First-principles data

Calculations on Mn2Sn in P31m with r2SCAN yield a density of 7.05 g cm⁻³, a decomposition energy (negative if stable) of 89 meV/atom, an atomisation energy per atom of 3.21 eV per atom and a total density of states (TDOS) at EF of 0.29 per eV per atom.

Calculations on Zr8N7 in Fm-3m (spin-orbit: if heavy) with r2SCAN yield a r2SCAN square-wire resistivity ρ (w = 8 nm, T = 300 K, any SOC correction included) of 69.1 uOhm cm.

Calculations on PbThMo10Re2Se6S10 in P-1 with r2SCAN yield a density of 7.24 g cm⁻³, a decomposition energy (negative if stable) of 24 meV/atom and an atomisation energy per atom of 5.02 eV per atom.

Calculations on NaPbMgInSe4 in Imma with r2SCAN yield a formation energy per atom of -1.00 eV per atom.

With PBEsol, we obtain for CaZr2N3 in P-3m1 a formation energy per atom of -1.77 eV per atom.

With r2SCAN, we obtain for CsZnGaTe3 in C2/c (temperature: 300) a phonon thermal conductivity κph in the direction where it is highest, from the Boltzmann equation with r2SCAN at 300 K of 0.75 W/(m K), an isotopically pure average lattice thermal conductivity at 300 K (r2SCAN, BTE) of 0.59 W/(m K), a four-phonon contribution to the total scattering rate of heat-carrying phonons at 300 K (BTE, r2SCAN) of 16.8 %, a phonon MFP at 50% of cumulative κL at 300 K from the Boltzmann transport equation with r2SCAN of 15.4 nm, a lattice thermal conductivity κa at 300 K from r2SCAN BTE calculations of 0.73 W/(m K) and a BTE-calculated b-direction phonon thermal conductivity κph at 300 K in r2SCAN of 0.75 W/(m K).

Calculations on chalcopyrite ZnGeSb2 with HSE06 yield a formation energy per atom of -0.07 eV per atom.

With G0W0@r²SCAN, we obtain for Be2(NH3)B4N4F4 in R3 (start: r²SCAN) a lowest direct Eg^QP (G0W0 from r2SCAN) of 7.37 eV and an offset of the smallest direct gap above the band gap in G0W0 starting from r2SCAN of 0.42 eV.